Computed values

formula; theory; remark; result
glassy S0.44Sb0.43Se0.13; r²SCAN+rVV10; a learned potential made the glass; "density (d) 4.435 g/cc; Young modulus 19.5 GPa; mean coordination number ⟨r⟩ 2.53; mean bond distance 2.553 Å; formation energy per atom -0.191 eV atom⁻¹"
melt-quenched amorphous Ni0.37Pt0.23Nb0.2P0.2; r2SCAN; a learned potential made the glass; "density (d) 11.11 g/cc; mean coordination number ⟨r⟩ 11.4; mean bond distance 2.639 Å; formation energy per atom -0.467 eV atom⁻¹"